Simulation summary

## amorphous indium gallium zinc oxide with an atomic ratio of In:Ga:Zn = 2:3:1, O atom (bonded to 1 In and 2 Ga; 3.07 Å from the defect) at an O vacancy (charge +2; the missing O was bonded to 2 Ga and 1 Zn; nearest metals Zn at 2.2 Å, In at 2.5 Å, Ga at 2.7 Å, Ga at 3.0 Å and Zn at 3.2 Å)
LAK on r²SCAN geometries results
remark: such values missed their lab check; a learned potential made the glass
quadrupole coupling C_Q of ¹⁷O: 5.65 MHz

## amorphous Ga-Zn-O with Ga:Zn = 1:2, O atom (bonded to 2 Ga and 1 Zn; 2.61 Å from the defect) at an O vacancy (charge 0; the missing O was bonded to 2 Ga and 2 Zn; nearest metals Ga at 1.5 Å, Zn at 1.5 Å, Ga at 1.9 Å, Zn at 2.9 Å and Ga at 3.5 Å)
DFT (r2SCAN) results
remark: such values missed their lab check; a learned potential made the glass
quadrupole coupling C_Q of ¹⁷O: 5.83 MHz
field-gradient asymmetry η: 0.53

## low-density non-crystalline InGaZnO₄ (mass density 5.24 g/cm³), O atom (bonded to 2 In and 2 Zn; 2.70 Å from the defect) at an O vacancy with one H 3.9 Å away (charge -1; as H on metal; the missing O was bonded to 2 In and 1 Ga; the metals nearest to the vacant site are In at 1.6 Å, In at 2.0 Å, In at 2.9 Å, In at 3.5 Å and Ga at 3.5 Å)
DFT (r2SCAN) results
remark: such values missed their lab check; a learned potential made the glass; metals trap two of the electrons, and in HSE06 such forms are almost never as stable as charge +1
quadrupole coupling C_Q of ¹⁷O: -2.34 MHz
field-gradient asymmetry η: 0.55

## amorphous In-Ga oxide (In:Ga = 1:2), O atom (bonded to 2 In and 1 Ga at 1.84 to 2.12 Å), defect-free, quenched sample 4
r²SCAN with semicore states results
remark: such values missed their lab check; a learned potential made the glass
quadrupole coupling C_Q of ¹⁷O: 5.82 MHz

## amorphous In-Ga-O with In:Ga = 1:5, O atom (bonded to 1 In and 2 Ga at 1.80 to 2.08 Å), quenched sample no. 5, free of defects
LAK on r²SCAN geometries results
remark: such values missed their lab check; a learned potential made the glass
quadrupole coupling C_Q of ¹⁷O: 4.95 MHz

## amorphous In-Ga-Zn oxide (In:Ga:Zn = 1:4:1), O atom (bonded to 3 Ga at 1.86 to 1.96 Å), defect-free, quenched sample 3
LAK on r²SCAN geometries results
remark: such values missed their lab check; a learned potential made the glass
quadrupole coupling C_Q of ¹⁷O: 4.26 MHz

## amorphous indium gallium zinc oxide with an atomic ratio of In:Ga:Zn = 3:1:1, O atom (bonded to 2 In and 1 Zn; 3.43 Å from the defect) at an O vacancy holding two H (charge +2; as one H on metal and a hydroxyl; the missing O was bonded to 1 In and 2 Ga; nearest metals Ga at 1.9 Å, Ga at 2.2 Å, In at 2.8 Å, In at 3.4 Å and In at 3.5 Å)
DFT (r2SCAN) results
remark: such values missed their lab check; a learned potential made the glass
quadrupole coupling C_Q of ¹⁷O: 5.04 MHz
field-gradient asymmetry η: 0.04

## amorphous In-Ga-O with In:Ga = 1:1, O atom (bonded to 1 In and 2 Ga; 3.54 Å from the defect) at an O vacancy holding one H (charge -1; as H on metal; the missing O was bonded to 1 In and 3 Ga; nearest metals In at 1.5 Å, Ga at 1.7 Å, Ga at 2.1 Å, Ga at 2.7 Å and Ga at 3.0 Å)
LAK on r²SCAN geometries results
remark: such values missed their lab check; a learned potential made the glass; metals trap two of the electrons, and in HSE06 such forms are almost never as stable as charge +1; includes a lasting rearrangement of the glass
quadrupole coupling C_Q of ¹⁷O: 3.87 MHz

## amorphous In-Ga-Zn oxide (In:Ga:Zn = 3:2:1), O atom (bonded to 1 In, 2 Ga and 1 Zn at 1.85 to 2.52 Å), defect-free, quenched sample 3
LAK on r²SCAN geometries results
remark: such values missed their lab check; a learned potential made the glass
quadrupole coupling C_Q of ¹⁷O: 3.55 MHz

## amorphous In-Ga-O with In:Ga = 2:1, O atom (bonded to 4 In; 3.77 Å from the defect) at an O vacancy (charge 0; the missing O was bonded to 3 In and 1 Ga; nearest metals In at 2.0 Å, In at 2.1 Å, In at 2.1 Å, Ga at 2.3 Å and Ga at 4.0 Å)
LAK on r²SCAN geometries results
remark: such values missed their lab check; a learned potential made the glass; it may ionize in a larger cell
quadrupole coupling C_Q of ¹⁷O: -1.77 MHz

## amorphous Ga-Zn-O with Ga:Zn = 1:1, O atom (bonded to 3 Ga; 2.80 Å from the defect) at an O vacancy holding one H (charge -1; as H on metal; the missing O was bonded to 1 Ga and 3 Zn; nearest metals Ga at 1.8 Å, Zn at 2.6 Å, Zn at 2.6 Å, Zn at 2.7 Å and Ga at 2.8 Å)
DFT (r2SCAN) results
remark: such values missed their lab check; a learned potential made the glass; metals trap two of the electrons; includes a lasting rearrangement of the glass
quadrupole coupling C_Q of ¹⁷O: 5.82 MHz
field-gradient asymmetry η: 0.34

## amorphous Ga-Zn-O with Ga:Zn = 1:5, O atom (bonded to 4 Zn; 3.32 Å from the defect) at an O vacancy (charge +2; the missing O was bonded to 1 Ga and 2 Zn; nearest metals Ga at 2.4 Å, Zn at 2.7 Å, Zn at 2.7 Å, Zn at 2.7 Å and Zn at 2.8 Å)
LAK on r²SCAN geometries results
remark: such values missed their lab check; a learned potential made the glass; the sign means little, as η is near 1
quadrupole coupling C_Q of ¹⁷O: 1.41 MHz

## amorphous In-Zn oxide (In:Zn = 2:1), O atom (bonded to 2 In and 2 Zn; 2.52 Å from the defect) at interstitial H (charge -1; as H on metal; nearest metals In at 1.8 Å, In at 2.1 Å, In at 2.4 Å, Zn at 3.0 Å and Zn at 3.1 Å)
LAK on r²SCAN geometries results
remark: such values missed their lab check; a learned potential made the glass; usually not the lowest form at this charge
quadrupole coupling C_Q of ¹⁷O: 3.37 MHz

## amorphous In-Zn-O with In:Zn = 1:2, O atom (bonded to 4 Zn; 3.12 Å from the defect) at an O vacancy (charge 0; the missing O was bonded to 1 In and 2 Zn; nearest metals Zn at 1.6 Å, Zn at 1.6 Å, In at 1.9 Å, Zn at 3.3 Å and Zn at 3.4 Å)
LAK on r²SCAN geometries results
remark: such values missed their lab check; a learned potential made the glass
quadrupole coupling C_Q of ¹⁷O: -3.23 MHz

## amorphous In-Zn oxide (In:Zn = 1:5), O atom (bonded to 1 In and 3 Zn; 3.74 Å from the defect) at an O vacancy holding one H (charge -1; as H on metal; the missing O was bonded to 1 In and 3 Zn; nearest metals Zn at 1.7 Å, Zn at 1.9 Å, In at 2.1 Å, Zn at 2.6 Å and Zn at 2.9 Å)
LAK on r²SCAN geometries results
remark: such values missed their lab check; a learned potential made the glass; it may ionize in a larger cell; metals trap two of the electrons, and in HSE06 such forms are almost never as stable as charge +1
quadrupole coupling C_Q of ¹⁷O: 2.05 MHz

## amorphous indium gallium zinc oxide with an atomic ratio of In:Ga:Zn = 1:2:1, O atom (bonded to 2 In and 2 Ga; 2.71 Å from the defect) at interstitial H (charge -1; as H on metal; nearest metals Zn at 1.6 Å, Ga at 1.8 Å, Ga at 2.6 Å, Ga at 3.2 Å and In at 3.2 Å)
DFT (r2SCAN) results
remark: such values missed their lab check; a learned potential made the glass; usually not the lowest form at this charge; includes a lasting rearrangement of the glass; the sign means little, as η is near 1
quadrupole coupling C_Q of ¹⁷O: -3.79 MHz
field-gradient asymmetry η: 0.99